Within PBEsol + Boltzmann transport, bcc Mo(211) slab with one Ti adsorbate atom per surface supercell (slab supercell with a 146 Å² surface area per side) (remark: the same calculation in r2SCAN missed its lab check) is found to have a 1 − p, with p the Fuchs specularity parameter (0 for specular reflection) of 0.628, a ⟨Δρ·d⟩ per surface, average over current directions, thick film of 7.00 μΩ cm nm, a Δρ·d per surface, thick-film limit, I ∥ [1-1-1] of 6.34 μΩ cm nm, a Δρ·d per surface, thick-film limit, I ∥ [01-1] of 7.65 μΩ cm nm, a σd (diffuse scattering, per defect) of 29.3 Å² and a defect contribution to resistivity times film thickness, relative to the clean surface and normalized to 1 defect/nm² of 3.27 μΩ cm nm.

Within PBEsol + Boltzmann transport, Pnma Rh2Si(010) with one adsorbed Cl atom per cell (slab supercell with a 80 Å² surface area per side) (remark: the same calculation in r2SCAN missed its lab check on pure metals; a wider cell would probably scatter more) is found to have a 1 − p, with p the Fuchs specularity parameter (0 for specular reflection) of 0.665, a ⟨Δρ·d⟩ per surface, average over current directions, thick film of 15.10 μΩ cm nm, a Δρ·d per surface, thick-film limit, I ∥ [100] of 20.19 μΩ cm nm, a Δρ·d per surface, thick-film limit, I ∥ [001] of 10.02 μΩ cm nm, a σd (diffuse scattering, per defect) of 18.5 Å² and a defect contribution to resistivity times film thickness, relative to the clean surface and normalized to 1 defect/nm² of 4.21 μΩ cm nm.

Within r2SCAN + Boltzmann transport, O-covered fcc Cu(110), 12.9 O atoms nm⁻², random deposition followed by annealing (2-sample average, 108 Å² lateral cell) (remark: this method missed its lab check; some of the deposited atoms didn't stay; a lower electronic state was found but not used) is found to have a 1 − p, with p the Fuchs specularity parameter (0 for specular reflection) of 0.590, a ⟨Δρ·d⟩ per surface, average over current directions, thick film of 7.76 μΩ cm nm, a Δρ·d per surface, thick-film limit, I ∥ [1-10] of 7.53 μΩ cm nm and a Δρ·d per surface, thick-film limit, I ∥ [001] of 8.00 μΩ cm nm.

fcc Ir(111) with surface roughness modeled by 0.25 monolayer of extra Ir atoms at randomly chosen lattice positions (2-sample average, 102 Å² lateral cell) was studied in r2SCAN + Boltzmann transport (remark: this method missed its lab check), where its 1 − p, with p the Fuchs specularity parameter (0 for specular reflection) equals 0.832 and its Δρ·d per surface, thick-film limit equals 4.88 μΩ cm nm.

Within LAK + Boltzmann transport, hcp Ru(0001) roughened by 0.5 monolayer of its own atoms on random lattice sites (2-sample average, 101 Å² lateral cell) (remark: the same calculation in r2SCAN missed its lab check) is found to have a 1 − p, with p the Fuchs specularity parameter (0 for specular reflection) of 0.771 and a Δρ·d per surface, thick-film limit of 5.53 μΩ cm nm.

Within LAK + Boltzmann transport, Cl adatom on Si-terminated CoSi2(100) (fluorite structure), one per surface cell (slab supercell with a 113 Å² surface area per side) (remark: the same calculation in r2SCAN missed its lab check on pure metals; the bare face reconstructs in this cell) is found to have a 1 − p, with p the Fuchs specularity parameter (0 for specular reflection) of 0.675, a Δρ·d per surface, thick-film limit of 10.99 μΩ cm nm, a σd (diffuse scattering, per defect) of 4.1 Å² and a defect contribution to resistivity times film thickness, relative to the clean surface and normalized to 1 defect/nm² of 0.67 μΩ cm nm.

Al-terminated CsCl-type NiAl(100) with one adsorbed H atom per cell (131 Å² surface cell) was studied in PBEsol + Boltzmann transport (remark: the same calculation in r2SCAN missed its lab check on pure metals), where its 1 − p, with p the Fuchs specularity parameter (0 for specular reflection) equals 0.048, its Δρ·d per surface, thick-film limit equals 0.55 μΩ cm nm, its σd (diffuse scattering, per defect) equals 3.3 Å² and its defect contribution to resistivity times film thickness, relative to the clean surface and normalized to 1 defect/nm² equals 0.38 μΩ cm nm.

F-covered fcc Rh(111), 8.0 F atoms nm⁻², random deposition followed by annealing (2-sample average, 100 Å² lateral cell) was studied in r2SCAN + Boltzmann transport (remark: this method missed its lab check), where its 1 − p, with p the Fuchs specularity parameter (0 for specular reflection) equals 0.915 and its Δρ·d per surface, thick-film limit equals 4.74 μΩ cm nm.

Within PBEsol + SOC + Boltzmann transport, bcc W(110) roughened by a compact island of about half a monolayer of its own atoms (114 Å² surface cell) (remark: the same calculation in r2SCAN missed its lab check) is found to have a 1 − p, with p the Fuchs specularity parameter (0 for specular reflection) of 0.741, a ⟨Δρ·d⟩ per surface, average over current directions, thick film of 11.68 μΩ cm nm, a Δρ·d per surface, thick-film limit, I ∥ [001] of 13.92 μΩ cm nm and a Δρ·d per surface, thick-film limit, I ∥ [1-10] of 9.44 μΩ cm nm.